Calculated properties

| Compound | Symmetry | Case | Method | Result |
|---|---|---|---|---|
| Ge2SbTe4 | C2/m, no. 12 | O in an interstitial position | r²SCAN+rVV10 | single-atom oxygen binding energy in the host 1.14 eV; effective volume of one added oxygen atom 39.7 Å3; difference in total cell magnetic moment (with minus without one interstitial O atom) 0.00 Bohr magnetons |
| LaSeS(10-2) surface | P21/c, no. 14 | slab: large | r²SCAN | E_ads(Cl) from r2SCAN -1.10 eV |